DFT results

- amorphous In-Ga-Zn-O (In:Ga:Zn = 2:1:1), O atom (bonded to 4 In; to 3 In and 1 Ga without the defect; 2.25 Å from the defect) at an O vacancy (charge +2; the missing O was bonded to 2 In and 1 Ga; nearest metals In at 2.0 Å, In at 2.3 Å, Ga at 2.5 Å, In at 3.1 Å and In at 3.4 Å): HSE06 on r2SCAN geometries (remark: such values missed their lab check; a learned potential made the glass; includes a lasting rearrangement of the glass) C_Q (e²qQ/h) of ¹⁷O -1.04 MHz
- amorphous In-Ga-Zn-O (In:Ga:Zn = 1:4:1), O atom (bonded to 3 Ga; to 4 Ga without the defect; 3.66 Å from the defect) at an O vacancy holding two H (charge +2; as one H on metal and a hydroxyl; the missing O was bonded to 1 In, 1 Ga and 1 Zn; nearest metals Ga at 2.0 Å, In at 2.2 Å, Zn at 2.2 Å, Ga at 3.2 Å and Ga at 3.8 Å): HSE06 on r2SCAN geometries (remark: such values missed their lab check; a learned potential made the glass) C_Q (e²qQ/h) of ¹⁷O 5.53 MHz
- amorphous Ga₂O₃ (a-Ga₂O₃), O atom (bonded to 3 Ga; 2.57 Å from the defect) at an O vacancy holding one H (charge +1; as H on metal; the missing O was bonded to 3 Ga; nearest metals Ga at 1.8 Å, Ga at 2.2 Å, Ga at 2.3 Å, Ga at 3.1 Å and Ga at 3.6 Å): r2SCAN (remark: such values missed their lab check; a learned potential made the glass) C_Q (e²qQ/h) of ¹⁷O 5.58 MHz, η (EFG) 0.29
- amorphous In-Ga oxide (In:Ga = 1:5), O atom (bonded to 3 Ga at 1.85 to 1.94 Å), defect-free, quenched sample 3: LAK on r2SCAN geometries (remark: such values missed their lab check; a learned potential made the glass) C_Q (e²qQ/h) of ¹⁷O 5.81 MHz
- amorphous In-Ga-Zn oxide (In:Ga:Zn = 4:1:1), O atom (bonded to 3 In and 1 Zn at 2.01 to 2.20 Å), defect-free, quenched sample 5: r2SCAN with semicore states (remark: such values missed their lab check; a learned potential made the glass; the sign means little, as η is near 1) C_Q (e²qQ/h) of ¹⁷O -1.76 MHz
- non-crystalline In-Ga oxide of metal composition In:Ga = 1:2, O atom (bonded to 2 In and 1 Ga; 3.56 Å from the defect) at an O vacancy (charge 0; the missing O was bonded to 2 In and 1 Ga; nearest metals In at 1.8 Å, Ga at 1.8 Å, In at 2.5 Å, Ga at 3.6 Å and Ga at 3.6 Å): r2SCAN (remark: such values missed their lab check; a learned potential made the glass) C_Q (e²qQ/h) of ¹⁷O 5.30 MHz, η (EFG) 0.15
- amorphous In-Zn oxide (In:Zn = 5:1), O atom (bonded to 3 In and 1 Zn; 3.47 Å from the defect) at an O vacancy (charge 0; the missing O was bonded to 2 In and 1 Zn; nearest metals Zn at 1.7 Å, In at 2.1 Å, In at 2.5 Å, Zn at 2.7 Å and In at 3.0 Å): HSE06 on r2SCAN geometries (remark: such values missed their lab check; a learned potential made the glass; it may ionize in a larger cell) C_Q (e²qQ/h) of ¹⁷O 3.50 MHz
- non-crystalline In-Zn oxide of metal composition In:Zn = 2:1, O atom (bonded to 4 In; 3.43 Å from the defect) at an O vacancy (charge 0; the missing O was bonded to 4 In; nearest metals In at 1.7 Å, In at 2.4 Å, In at 2.5 Å, In at 2.8 Å and Zn at 3.7 Å): r2SCAN (remark: such values missed their lab check; a learned potential made the glass; includes a lasting rearrangement of the glass) C_Q (e²qQ/h) of ¹⁷O -2.76 MHz, η (EFG) 0.85